hybrid DFT (HSE06) gives Ni incorporated on the Hf sublattice (NiHf) in monoclinic hafnium(IV) oxide (space group P21/c, no. 14) (overall spin moment 2 μB when the defect charge is -2, 1 μB when it is -3) (remark: the carrier changes its orbital on the way; one vibration describes it poorly; the host also self-traps holes; from an extrapolated curve; such barriers missed their lab check, and real ones can be far lower) a Marcus capture barrier (hole capture at charge -3) of 2.34 eV.
hybrid DFT (HSE06) predicts that Be incorporated on the Si sublattice (BeSi) in low quartz (silicon(IV) oxide) (overall spin moment 1 μB when the defect charge is -1, 0 μB when it is -2) (remark: other motions may carry the capture; the carrier moves to other atoms on the way, and a lower barrier may exist; such barriers missed their lab check, and real ones can be far lower) has a Marcus capture barrier (hole capture at charge -2) of 0.91 eV.
hybrid DFT (HSE06) predicts that a substitutional Cu atom (CuGe) in diamond-cubic germanium (overall spin moment 2 μB when the defect charge is -1, 1 μB when it is -2) (remark: the spin is unsure; such barriers missed their lab check, and real ones can be far lower) has a Marcus capture barrier (electron capture at charge -1) of 0.70 eV and a Marcus capture barrier (hole capture at charge -2) of 0.43 eV.
DFT (r2SCAN) gives Hf on In's site next to a vacancy of O in InGaZnO4 (space group P2/m) (with its cations ordered, on the In site with 6 O neighbours at a mean 2.19 Å and the O site with 3 In + 1 Zn neighbours at a mean 2.12 Å, net spin 1 μB at charge +2 and 0 μB at charge +1, in a metastable form at charge +2) (remark: one charge is never the lowest (negative U); the pair isn't bound at some charges; one vibration describes it poorly; from an extrapolated curve; such barriers missed their lab check, and real ones can be far lower) a Marcus capture barrier (electron capture at charge +2) of 0.05 eV, a classical capture barrier from the configuration-coordinate curves (hole capture at charge +1) of 0.00 eV and a Marcus capture barrier (hole capture at charge +1) of 0.01 eV.